According to the study of doping limits (r2SCAN+rVV10, against HSE06's band edges), Cd3Te2Se [No. 9] has an n-type doping limit below the conduction band minimum of -0.50 eV and a p-type pinning energy relative to the VBM of -0.19 eV. According to the study of doping limits (r2SCAN+rVV10, against HSE06's band edges), Bi2GeTe4 [No. 166] has an n-type doping limit below the conduction band minimum of 0.58 eV and a p-type pinning energy relative to the VBM of 0.39 eV. According to the study of doping limits (r2SCAN+rVV10, against HSE06's band edges), GaAgTeSe [No. 24] has an n-type doping limit below the conduction band minimum of 0.45 eV and a p-type pinning energy relative to the VBM of -0.06 eV. At the the study of doping limits (r2SCAN, against HSE06's band edges) level, CuCsO [No. 139] shows an n-type doping limit below the conduction band minimum of -0.18 eV and a p-type pinning energy relative to the VBM of -0.74 eV. According to the study of doping limits (r2SCAN, against HSE06's band edges), β-HgCu2I4 [No. 121] has an n-type doping limit below the conduction band minimum of 0.87 eV and a p-type pinning energy relative to the VBM of 0.28 eV. At the the study of doping limits (r2SCAN, against HSE06's band edges) level, trirutile-type Ta2MgO6 shows an n-type doping limit below the conduction band minimum of 0.13 eV and a p-type pinning energy relative to the VBM of 1.73 eV. At the the study of doping limits (r2SCAN, against HSE06's band edges) level, Tl2Te3O7 [No. 2] shows an n-type doping limit below the conduction band minimum of 1.12 eV. According to the study of doping limits (r2SCAN, against HSE06's band edges), Sc4C3 [I-43d] has an n-type doping limit below the conduction band minimum of -0.26 eV, a p-type pinning energy relative to the VBM of -0.43 eV and a larger of the n-type and p-type doping limits of -0.26 eV.